Computed values

3C-SiC (F-43m), Cu on Si's site, 3C polytype, charge -1, spin 1, about C3v symmetry, nucleus: Si with 4 C at 1.86 to 1.90 Å, 3.06 Å from the atom with the most spin, mean of 6 alike
functional: r2SCAN on HSE06 geometries
Voronoi atomic spin population ρ: 0.012 electrons